First-principles data

* TmAl3(BO3)4 (R32), at 600 K: DFT-r2SCAN κ$_L$ 5.0 W/m·K, lattice thermal conductivity without isotope scattering 5.0 W/m·K, lattice thermal conductivity at a grain size of 100 nm 4.5 W/m·K, thermal diffusivity of the lattice 1.3 mm²/s, heat capacity at constant volume (C$_v$) 3.85 MJ/(m³ K), heat-capacity-weighted anharmonic linewidth-to-frequency ratio in percent 2.5
* Ba$_2$FeUO$_6$ (Fm-3m, no. 225), temp. 600 K: r²SCAN+U κ$_L$ 2.6 W/m·K, lattice thermal conductivity without isotope scattering 2.6 W/m·K, lattice thermal conductivity at a grain size of 100 nm 2.4 W/m·K, thermal diffusivity of the lattice 0.98 mm²/s, heat capacity at constant volume (C$_v$) 2.69 MJ/(m³ K), heat-capacity-weighted anharmonic linewidth-to-frequency ratio in percent 6.0
* Ce$_3$Cu$_3$Sb$_4$ (I-43d, no. 220), temp. 600 K: DFT-r2SCAN κ$_L$ 1.3 W/m·K, lattice thermal conductivity without isotope scattering 1.3 W/m·K, lattice thermal conductivity at a grain size of 100 nm 1.1 W/m·K, thermal diffusivity of the lattice 0.77 mm²/s, heat capacity at constant volume (C$_v$) 1.74 MJ/(m³ K), heat-capacity-weighted anharmonic linewidth-to-frequency ratio in percent 2.7
* KPt$_2$S$_3$ (R-3m, no. 166), temp. 300 K: DFT-r2SCAN a-axis lattice thermal conductivity 4.9 W/m·K, lattice thermal conductivity along [010] 4.9 W/m·K, κ$_{lat}$ (c axis) 0.66 W/m·K